At the PBEsol level, RuCo5Cu2 in Immm shows a net magnetic moment of 1.03 μB/atom. At the PBEsol level, BaSn in P63/mmc (on the lattice of BaBi) shows a mean Fermi velocity of 2.635 10⁵ m/s. According to PBEsol, CrCo2 in Pnma (on the lattice of CrRh2) (remark: doubtful: the cells may be in different spin or electronic states, so their differences needn't come from the stated change) has a bulk modulus of 14 GPa. According to PBEsol, Mg2Cd5Te7 in R3m has a mean electron effective mass of 0.08 m_e. At the SevenNet-0 (machine-learned potential) level, CrCo8 in I4/mmm shows a lowest optical phonon at the zone centre (negative if imaginary) of 96.68 cm⁻¹. According to r2SCAN+rVV10, RhCu4Al5 in C2/m (+3% biaxial strain in the (010) plane) has a calculated band gap of 0.00 eV. According to r2SCAN, Lu2C2N4O in C2/c (-0.5% biaxial strain in the (001) plane) has an energy relative to the unstrained cell of 0.626 meV/atom and a mean in-plane stress, positive in tension of -1.216 GPa. According to PBEsol, CoPd3Pt3 in R3m (spins alternating (11-20) planes) has a net magnetic moment of 0.00 μB/atom. At the PBEsol level, Rb2NaBi in P63/mmc (on the lattice of K2NaBi) shows a bulk modulus of 18 GPa. At the PET-OMat-S+D3(BJ) (machine-learned potential) level, Mg2VO3 in Immm (+1% uniaxial strain along [010]) shows an energy relative to the unstrained cell of 0.968 meV/atom and a uniaxial stress, positive in tension of 3.023 GPa. According to HSEsol, LiCa2AgCl6 in R3 (at 2 GPa) has an onset of strong absorption (10 per μm) of 6.405 eV, a reflectance at 589 nm of 7.731 %, a refractive index at 589 nm of 1.770, an extinction coefficient at 589 nm of 0.000, a refractive index at 193 nm of 2.318 and an extinction coefficient at 193 nm of 0.160. At the PBE level, MnFeNiB in I-4 shows a lattice constant a of 8.485 Å and a lattice constant c of 4.161 Å. According to SevenNet-l3i5 (machine-learned potential), MgCd2Sn2Se5 in R-3m has an elastic constant C44 of 25.26 GPa, a Poisson's ratio (Hill average) of 0.324, a longitudinal speed of sound in a polycrystal of 3.832 km/s, a transverse speed of sound in a polycrystal of 1.955 km/s and an elastic Debye temperature of 223.7 K. At the r2SCAN level, SrB2O3F2 in P31m (remark: doubtful) shows a hole mass (harmonic mean over directions) of 1.981 m_e. At the r2SCAN-L level, Sc3CoPt2 in P4/mmm (at 8 GPa) shows a density of states within about 0.2 eV of the Fermi level of 0.471 states/eV per atom and a spin polarisation near the Fermi level of 9.63 %. According to r2SCAN, In2LaPt in Cmcm has a volume of 23.8 Å³/atom. At the WC level, Co4Al3Ge in Pmmm (-3% uniaxial strain along [001]) shows a calculated band gap of 0.00 eV. According to MEAM (force field), Co3Ni4 in I4/mmm (+2.4% uniaxial strain along [001]) has a volume of 11.1 Å³/atom. At the SevenNet-l3i5 (machine-learned potential) level, In3BN2As2 in Cm shows a formation energy of 0.00 eV/atom. According to TM, beta-O in R-3m (-2% biaxial strain in the (0001) plane) has a largest spin moment on one atom of 0.801 μB. According to MACE-MPA-0 (machine-learned potential), HfZrTaO6 in I4mm (remark: without LO-TO splitting) has a highest zone-center phonon frequency of 617 cm-1. At the PBEsol level, CeGa in Cmcm shows a net magnetic moment of 0.46 μB/atom. According to TASK, TaSe2 in P-6m2 has a density of states within about 0.4 eV of the Fermi level of 0.598 states/eV per atom. At the GAM level, PdB2SiO6 in R-3 shows a density of states within about 0.2 eV of the Fermi level of 0.995 states/eV per atom.